Computed values

When Sn2Ge2SSe3 [Pm] (-2.4% uniaxial strain along [100]) is calculated with rev-vdW-DF2, the energy relative to the unstrained cell is 1.153 meV/atom and the uniaxial stress, positive in tension is -0.599 GPa.
We ran DFT (r2SCAN) on MoCo2 [No. 227] (remark: doubtful) and found that its volume is 12.3 Å³ per atom.
We ran DFT-PBEsol on Mg3CdO4 [No. 221] (under biaxial strain of -1% in the (110) plane) (remark: without LO-TO splitting) and found that its highest zone-center phonon frequency is 594 cm⁻¹.
We ran PET-OMat-S+D3(BJ) (machine-learned potential) on 2H-WSSe (under biaxial strain of -1% in the (0001) plane) and found that its lowest optical phonon at the zone centre (negative if imaginary) is 23.35 cm⁻¹.
When Ba2InNbO6 [No. 123] is calculated with DFT (r2SCAN), the calculated band gap is 0.45 eV.
When Ag [No. 12] (under biaxial strain of -2.4% in the (001) plane) is calculated with rVV10, the calculated band gap is 0.00 eV. Experiment gives unstrained Ag (Fm-3m) a band gap of 0 eV (a metal, no gap).
When Zr2Ni2ZnGe [No. 38] is calculated with MACE-MPA-0 (machine-learned potential), the volume is 15.3 Å³ per atom.
We ran DFT (LDA) on ZrMoRu2N2 [No. 99] (4 GPa) and found that its change in volume is -1.518 %.
We ran PET-OMat-S (machine-learned potential) on RbAu4Cd6 [No. 187] and found that its formation energy is -0.21 eV per atom.
We ran DFT-PBEsol on In2GaAlAs4 [No. 25] (under biaxial strain of -0.8% in the (100) plane) and found that its longest distance from In to its first shell of neighbours is 2.606 Å and its strain normal to the (100) plane is 0.561 %.
We ran DFT-PBE on a sheet of W3MoS7Te (-2.4% biaxial strain in its plane) (remark: doubtful) and found that its mean electron effective mass is 0.76 electron masses.
We ran PET-OMAD-S (machine-learned potential) on PdAu [R-3m] (-1% biaxial strain in the (10-10) plane) and found that its energy relative to the unstrained cell is 1.933 meV/atom and its mean in-plane stress, positive in tension is -2.003 GPa.
We ran RPBE on TiBiAl2O6 [No. 146] (+4.5% [11-20]/[1-100] shear strain) and found that its calculated band gap is 0.24 eV.
We ran DFT (r2SCAN) on CdZn4Te5 [No. 119] and found that its calculated band gap is 1.44 eV.
We ran PET-OMAD-S (machine-learned potential) on Au2Na [Fd-3m] (-0.75% uniaxial strain along [110]) and found that its energy relative to the unstrained cell is 0.287 meV/atom and its uniaxial stress, positive in tension is -0.633 GPa.
We ran DFT-PBE on Zr2VN3 [No. 187] and found that its volume is 11.2 Å³ per atom.
When MgGeO2 [No. 8] is calculated with DFT (r2SCAN), the mean electron effective mass is 0.77 electron masses.
When Y2InAl2N5 [R3m] is calculated with DFT (r2SCAN), the mean electron effective mass is 0.42 electron masses.
When a 2D sheet of PbTe is calculated with DFT-PBEsol, the electron affinity is 3.37 eV.
When Sb4S3Se3 [No. 26] (under uniaxial strain of +3.6% in the [001] direction, other dimensions fixed) is calculated with PBE+D3(BJ), the mean distance to the nearest neighbour is 2.620 Å, the shortest distance from S to its first shell of neighbours is 2.576 Å and the longest distance from S to its first shell of neighbours is 2.686 Å.
When a 2D sheet of SbI3 (in-plane εxx = εyy = +1.6%) is calculated with DFT (r2SCAN), the lowest optical phonon at the zone centre (negative if imaginary) is 13.48 cm⁻¹.
When Sr3Os2MnO9 [No. 63] is calculated with PBE+U, the formation energy is -2.33 eV per atom.
When GaSc2N3 [No. 164] is calculated with PW91 (remark: doubtful: it includes the strain energy of another functional's geometry), the formation energy is -1.30 eV per atom.
When Ni6MnO8 [No. 166] (under biaxial strain of -0.5% in the (0001) plane) is calculated with PET-OMat-S (machine-learned potential), the energy relative to the unstrained cell is 0.445 meV/atom and the mean in-plane stress, positive in tension is -1.478 GPa.